Calculated properties

amorphous InGaZnO4 with a low mass density of 5.53 g cm⁻³, Ga atom (bonded to 4 O; 3.04 Å from the defect) at an O vacancy holding one H (charge -1; as H on metal; the missing O was bonded to 2 In, 1 Ga and 1 Zn; nearest metals Zn at 1.6 Å, In at 2.0 Å, In at 2.7 Å, Ga at 3.3 Å and Zn at 3.4 Å)
functional: HSE06 on r2SCAN geometries
remark: such values missed their lab check; a learned potential made the glass; metals trap two of the electrons, and in HSE06 such forms are almost never as stable as charge +1; includes a lasting rearrangement of the glass
nuclear quadrupole coupling constant C_Q of ⁷¹Ga: -21.7 MHz